Ti2Pt3Ga in P4/mmm
functional: hybrid DFT (HSE06)
E_f: -0.90 eV/atom

Pd5Al in No. 12
functional: optB86b-vdW
remark: doubtful: it includes the strain energy of another functional's geometry
E_f: -0.43 eV/atom

Ge5Se4Te in Immm
functional: rev-vdW-DF2
E_f: -0.26 eV/atom

Cu2MoBr6 in R-3
functional: DFT (PBEsol)
remark: doubtful: it includes the strain energy of another functional's geometry
E_f: -0.52 eV/atom

SnGeSiO6 in P312
functional: hybrid DFT (HSE06)
E_f: -2.03 eV/atom

SnPbInI7 in No. 8
functional: TPSS
remark: doubtful: it includes the strain energy of another functional's geometry
E_f: -0.63 eV/atom

thortveitite-type Sc2Ge2O7 in No. 12
functional: DFT (PBEsol)
E_f: -2.63 eV/atom

CaCrMnP2 in I-4m2
functional: DFT (PBEsol)
E_f: -0.78 eV/atom

Si2GeSn in No. 8
functional: rMS-RPBEl
E_f: 0.33 eV/atom

Li2ZnAsS4 in No. 121
functional: DFT (PBEsol)
E_f: -0.68 eV/atom

CrB-type VB in No. 63
functional: DFT (PBEsol)
E_f: -0.91 eV/atom
observed: formation enthalpy -33.1 kcal/mol, or -0.718 eV/atom (298 K)

Pb4SnTe5 in No. 71
functional: DFT (PBEsol)
E_f: -0.36 eV/atom